When ordered In$_{1.5}$Ga$_{10.5}$Te$_{5}$BrS$_{6}$ [P31m] (middle dopant pair) is calculated with HSE06+D3(BJ) (remark: doubtful: it includes the strain energy of another functional's geometry), the defect pairing energy (negative when pairing is favourable) is 0.173 eV.
We ran r²SCAN on a (10$\bar{1}$0)-oriented surface of La-Pt-Ni-In compound La$_{3}$Pt$_{2}$NiIn$_{3}$ [P$\bar{6}$2m] (t$_{film}$ = 6.6 Å) and found that its mean density of states in a window of roughly ±0.2 eV centred on E$_{F}$ is 0.754 states/eV per atom.
We ran HSE06 on a (001)-oriented surface of cesium ytterbium iodide (CsYbI$_{3}$) [Pnma] (t$_{film}$ = 8.3 Å) (remark: 4f levels left out) and found that its computed smallest direct gap is 4.830 eV.
When Mn5Fe [P-6m2] is calculated with MEAM (force field), the K$_{0}$ is 135 GPa.
When Pt-site Zn (Zn$_{Pt}$) in Sr-Pt-Pd compound Sr$_{2}$PtPd$_{3}$ [R$\bar{3}$m] (site fraction 1/4) is calculated with SevenNet-l3i5 (machine-learned potential), the substitution energy is 0.5 eV.
When Al-site Ge (Ge$_{Al}$) (site 2 of 3) in ordered In$_{0.25}$Al$_{0.75}$P$_{0.75}$As$_{0.25}$ [P1] (site fraction 1/12) is calculated with GGA-PBEsol, the substitution energy is 1.8 eV.
When Rb2TiBrCl5 [I4mm] is calculated with PET-OMat-S (machine-learned potential), the enthalpy of formation is -1.9 eV atom⁻¹.
When TiNbTa4Ni2Al16 [Fmm2] is calculated with SevenNet-0 (machine-learned potential), the K$_{0}$ is 131 GPa.
We ran r²SCAN on NaSrLaF6 [P3] and found that its enthalpy of formation is -4.1 eV atom⁻¹.
When lithium calcium arsenide (LiCaAs) [P4/nmm] is calculated with HISS, the computed energy band gap is 2.1 eV.
We ran GGA-PBEsol on a (110)-oriented surface of Cs-Na-Bi compound CsNa$_{2}$Bi [Fm$\bar{3}$m] (t$_{film}$ = 5.7 Å) (remark: doubtful: the gap is so narrow that the bands may be crossed or inverted) and found that its computed energy band gap is 0.1 eV.
When a 2D form of scandium bismuth telluride (ScBiTe$_{3}$) is calculated with N12 (remark: doubtful), the ionization potential (IP) is 5.5 eV.
When HfZr3Pt4Ga2Bi2 [C2] is calculated with r2SCAN+D3(BJ)-ATM, the enthalpy of formation is -1.0 eV atom⁻¹.
When ordered K$_{0.5}$Na$_{0.5}$HgBr$_{3}$ [R$\bar{3}$] is calculated with PET-MAD-S 1.6 (machine-learned potential), the G$_{VRH}$ is 3.53 GPa, the Hill Young's modulus E$_{H}$ is 9.53 GPa, the second-order elastic constant C$_{11}$ is 22.72 GPa, the second-order elastic constant C$_{12}$ is 13.03 GPa, the second-order elastic constant C$_{13}$ is 4.65 GPa and the second-order elastic constant C$_{33}$ is 12.74 GPa.
We ran PET-OMAD-S (machine-learned potential) on Tl-site Zn (Zn$_{Tl}$) in Br1 Cl3 Pd1 Tl2 [Amm2] (site fraction 1/8) and found that its substitution energy is 1.1 eV.
When Fe substituting for Cu (site 1 of 4) in Mg3ZrCu8 [P3m1] (1 in 24) is calculated with GGA-PBEsol, the substitution energy is 1.0 eV.
When a (110)-oriented surface of W-Pt-Zn compound WPt$_{5}$Zn$_{4}$ [P4/mmm] (t$_{film}$ = 7.9 Å) is calculated with GGA-PBEsol, the surface energy γ is 2.2 J m⁻².
When Sc-site Ti (Ti$_{Sc}$) (8-fold site) in Sc-Pt-Ag compound Sc$_{4}$Pt$_{3}$Ag [R$\bar{3}$m] (site fraction 1/16) is calculated with HSE06, the mean density of states in a window of roughly ±0.4 eV centred on E$_{F}$ is 0.487 states/eV per atom.
When Hf-site Ti (Ti$_{Hf}$) in scheelite-type HfGeO$_{4}$ (site fraction 1/4) is calculated with SevenNet-l3i5 (machine-learned potential), the substitution energy is 2.5 eV.
We ran PET-OMat-S (machine-learned potential) on a (110)-oriented surface of Ti-Ta-Mn compound TiTa$_{4}$Mn$_{5}$ [P4/mmm] (t$_{film}$ = 8.5 Å) and found that its surface energy γ is 2.6 J m⁻².
When a (100)-oriented surface of Sr-Ca-Zn compound SrCa$_{2}$Zn$_{2}$ [Cmmm] (t$_{film}$ = 8.8 Å) is calculated with SCAN+rVV10 (remark: doubtful), the mean density of states in a window of roughly ±0.2 eV centred on E$_{F}$ is 0.870 states/eV per atom.
When Mg-site Li (Li$_{Mg}$) in Mg-Rh-Zn compound MgRhZn [I4mm] (site fraction 1/9) is calculated with HSE06, the mean density of states in a window of roughly ±0.4 eV centred on E$_{F}$ is 0.212 states/eV per atom.
We ran TM on the (110) surface of ZrMoO4 [I41/amd] (8.8 Å film) and found that its electron affinity (EA) is 3.0 eV.
When a neutral Pb-on-Sn antisite defect (Pb$_{Sn}$) (site 3 of 3) in Pb4 S5 Se2 Sn3 [Cm] (supercell size: 42 atoms) is calculated with HISS, the computed largest eigenvalue gap in the neighborhood of the Fermi level is 0.463 eV and the computed energy separation between the highest filled and lowest empty states is 0.463 eV.
When Co3LiGa2 [P4/mmm] is calculated with HSE06, the net magnetization is 1.0 μB per atom.
When a neutral In self-interstitial (In$_{i}$) in Na-Au-In compound Na$_{3}$AuIn$_{2}$ [Fd$\bar{3}$m] (24 atoms per supercell, pure elements as reference) is calculated with HSE06 (remark: doubtful: it includes the strain energy of another functional's geometry), the E$_{f}$ is 0.8 eV.
When a neutral Mg-on-Pb antisite (site 2 of 2) in MgPb2SnTe4 [P2/m] (32-atom cell) is calculated with r²SCAN, the mean outward NN displacement Δr around the defect is -0.171 angstrom and the greatest distance moved by any host atom is 0.277 angstrom.
We ran HSE06 on I substituting for S (site 2 of 3) in K3HWOS4 [Pmn21] (1 in 16) and found that its substitution energy is 0.5 eV.
We ran GGA-PBEsol on a (11$\bar{2}$0)-oriented surface of rubidium sodium iridium chloride (Rb$_{2}$NaIrCl$_{6}$) [P$\bar{3}$m1] (t$_{film}$ = 14.0 Å) and found that its ionization potential (IP) is 5.3 eV.
When a 2D form of Al1 Au1 Br3 Cl1 is calculated with r²SCAN (remark: doubtful), the electron affinity (EA) is 3.3 eV.
When a neutral vacant Sn site (Va$_{Sn}$) in Rh-Sn compound Rh$_{5}$Sn [Cmmm] (supercell size: 36 atoms) is calculated with BEEF-vdW, the mean density of states in a window of roughly ±0.4 eV centred on E$_{F}$ is 1.318 states/eV per atom.
When a neutral H interstitial (H$_{i}$) in palladium phosphide (Pd$_{2}$P) [P31m] (supercell size: 27 atoms) is calculated with GGA-PBEsol, the mean density of states in a window of roughly ±0.4 eV centred on E$_{F}$ is 0.467 states/eV per atom.